Simulation summary

FeC7Br2 (P2/m)
functional: r2SCAN+rVV10
remark: the magnetic order is undecided
largest atomic magnetic moment: 3.48 Bohr magnetons
saturation magnetization: 0.25 T
abs(P(EF)): 79 %
lowest energy among non-FM spin configurations, referenced to FM: 0.0 meV per magnetic atom

CuFeI4 (I-4)
functional: r2SCAN+rVV10
largest atomic magnetic moment: 3.65 Bohr magnetons
saturation magnetization: 0.00 T
lowest energy among non-FM spin configurations, referenced to FM: -30 meV per magnetic atom

Rb2NaMnF6 (I4/mmm)
functional: r2SCAN+U
remark: the magnetic order is undecided
largest atomic magnetic moment: 3.30 Bohr magnetons
saturation magnetization: 0.31 T
lowest energy among non-FM spin configurations, referenced to FM: 0.0 meV per magnetic atom

FeHf2Ta3O13 (Cm)
functional: DFT-PBE
largest atomic magnetic moment: 3.51 Bohr magnetons
saturation magnetization: 0.00 T
lowest energy among non-FM spin configurations, referenced to FM: -93 meV per magnetic atom

BeMnCrO4 (Pnma)
functional: DFT-r2SCAN
largest atomic magnetic moment: 3.25 Bohr magnetons
saturation magnetization: 0.00 T
lowest energy among non-FM spin configurations, referenced to FM: -35 meV per magnetic atom

MgMn6Si6 (P6/mmm)
functional: DFT-r2SCAN
largest atomic magnetic moment: 2.26 Bohr magnetons
saturation magnetization: 0.00 T
abs(P(EF)): 0.0 %
lowest energy among non-FM spin configurations, referenced to FM: -8.9 meV per magnetic atom

CsVF3 (Pm-3m)
functional: DFT-r2SCAN
largest atomic magnetic moment: 2.31 Bohr magnetons
saturation magnetization: 0.00 T
lowest energy among non-FM spin configurations, referenced to FM: -34 meV per magnetic atom

Gd2Pt12B5 (P1)
functional: DFT-r2SCAN
remark: the magnetic order is undecided
largest atomic magnetic moment: 6.99 Bohr magnetons
lowest energy among non-FM spin configurations, referenced to FM: -2 meV per magnetic atom

Mn3Ni2Cu4Al3 (P-3m1)
functional: DFT-r2SCAN
largest atomic magnetic moment: 3.70 Bohr magnetons
saturation magnetization: 0.93 T
abs(P(EF)): 21 %
lowest energy among non-FM spin configurations, referenced to FM: 40 meV per magnetic atom

TaFe3 (Fm-3m)
functional: DFT-r2SCAN
largest atomic magnetic moment: 2.85 Bohr magnetons
saturation magnetization: 1.30 T
abs(P(EF)): 28 %
lowest energy among non-FM spin configurations, referenced to FM: 119 meV per magnetic atom

MnV2O6 (C2/m)
functional: r2SCAN+U
largest atomic magnetic moment: 4.03 Bohr magnetons
saturation magnetization: 0.00 T
lowest energy among non-FM spin configurations, referenced to FM: -21 meV per magnetic atom

Ni2TiTcO6 (R-3)
functional: r2SCAN+rVV10
largest atomic magnetic moment: 1.59 Bohr magnetons
saturation magnetization: 0.00 T
lowest energy among non-FM spin configurations, referenced to FM: -155 meV per magnetic atom

CoInCm2O6 (P21/c)
functional: DFT-r2SCAN
largest atomic magnetic moment: 6.37 Bohr magnetons
saturation magnetization: 0.00 T
lowest energy among non-FM spin configurations, referenced to FM: -9 meV per magnetic atom

Ba2CrRuO6 (P63mc)
functional: PBE+U
largest atomic magnetic moment: 2.26 Bohr magnetons
saturation magnetization: 0.00 T
lowest energy among non-FM spin configurations, referenced to FM: -271 meV per magnetic atom

potassium tetrachlorochromate(II) (I4/mmm)
functional: DFT-r2SCAN
largest atomic magnetic moment: 3.49 Bohr magnetons
saturation magnetization: 0.25 T
lowest energy among non-FM spin configurations, referenced to FM: 0.0 meV per magnetic atom

SrCuOCl2 (C2/c)
functional: DFT-r2SCAN
largest atomic magnetic moment: 0.59 Bohr magnetons
saturation magnetization: 0.00 T
lowest energy among non-FM spin configurations, referenced to FM: -1.1 meV per magnetic atom

tetragonal spinel trimanganese tetraoxide
functional: DFT-r2SCAN
largest atomic magnetic moment: 3.89 Bohr magnetons
saturation magnetization: 0.00 T
measured: ordered moment = 3.05 μB (hausmannite, for Mn, 29 K, octahedral B site), saturation magnetisation = 0.274 T (body-centred tetragonal, 0 K)

Ti2Nb7Cu (R-3m)
functional: DFT-r2SCAN
remark: the magnetic order is undecided
largest atomic magnetic moment: 0.29 Bohr magnetons
saturation magnetization: 0.00 T
abs(P(EF)): 0.0 %
lowest energy among non-FM spin configurations, referenced to FM: -2 meV per magnetic atom

TiNbO3 (R3c)
functional: r2SCAN+U
largest atomic magnetic moment: 0.74 Bohr magnetons
saturation magnetization: 0.00 T
lowest energy among non-FM spin configurations, referenced to FM: -61 meV per magnetic atom

Mg2Mn3Ge3 (P63/mcm)
functional: DFT-r2SCAN
remark: the magnetic order is undecided
largest atomic magnetic moment: 3.87 Bohr magnetons
saturation magnetization: 0.33 T
abs(P(EF)): 23 %
lowest energy among non-FM spin configurations, referenced to FM: -75 meV per magnetic atom

Eu2ZnH4Cl2 (C2)
functional: DFT-r2SCAN
largest atomic magnetic moment: 6.72 Bohr magnetons
saturation magnetization: 1.12 T
lowest energy among non-FM spin configurations, referenced to FM: 1 meV per magnetic atom

LiCa2OsO6 (P21/c)
functional: DFT-r2SCAN
largest atomic magnetic moment: 0.43 Bohr magnetons
saturation magnetization: 0.10 T
abs(P(EF)): 100 %
lowest energy among non-FM spin configurations, referenced to FM: 7 meV per magnetic atom

UAgP (P63/mmc)
functional: DFT-PBE
largest atomic magnetic moment: 2.41 Bohr magnetons
saturation magnetization: 0.56 T
abs(P(EF)): 52 %
lowest energy among non-FM spin configurations, referenced to FM: 14 meV per magnetic atom

NiSnF6 (R-3)
functional: DFT-r2SCAN
largest atomic magnetic moment: 1.73 Bohr magnetons
saturation magnetization: 0.00 T
lowest energy among non-FM spin configurations, referenced to FM: -2 meV per magnetic atom

Rb2Mn3S4 (Cm)
functional: DFT-r2SCAN
largest atomic magnetic moment: 4.01 Bohr magnetons
saturation magnetization: 0.00 T
lowest energy among non-FM spin configurations, referenced to FM: -291 meV per magnetic atom

ScNi5 (P6/mmm)
functional: DFT-PBE
largest atomic magnetic moment: 0.39 Bohr magnetons
saturation magnetization: 0.22 T
abs(P(EF)): 33 %
lowest energy among non-FM spin configurations, referenced to FM: 6 meV per magnetic atom

Cr2S2Br (Pnma)
functional: DFT-r2SCAN
largest atomic magnetic moment: 3.40 Bohr magnetons
saturation magnetization: 0.81 T
abs(P(EF)): 100 %
lowest energy among non-FM spin configurations, referenced to FM: 7.3 meV per magnetic atom

Fe2MnGa (Fm-3m)
functional: DFT-PBE
largest atomic magnetic moment: 2.29 Bohr magnetons
saturation magnetization: 0.00 T
abs(P(EF)): 0.0 %
lowest energy among non-FM spin configurations, referenced to FM: -18 meV per magnetic atom

Mn2S6O21 (R3)
functional: DFT-r2SCAN
largest atomic magnetic moment: 4.25 Bohr magnetons
saturation magnetization: 0.21 T
lowest energy among non-FM spin configurations, referenced to FM: 3 meV per magnetic atom

Hg4FeSe5 (Imm2)
functional: DFT-r2SCAN
largest atomic magnetic moment: 3.35 Bohr magnetons
saturation magnetization: 0.00 T
abs(P(EF)): 0.0 %

UPtAs (P63/mmc)
functional: DFT-r2SCAN
largest atomic magnetic moment: 2.61 Bohr magnetons
saturation magnetization: 0.55 T
abs(P(EF)): 85 %
lowest energy among non-FM spin configurations, referenced to FM: 7.4 meV per magnetic atom

FeTaCl2F6 (P4/m)
functional: r2SCAN+U
largest atomic magnetic moment: 4.00 Bohr magnetons
saturation magnetization: 0.00 T
lowest energy among non-FM spin configurations, referenced to FM: -2.7 meV per magnetic atom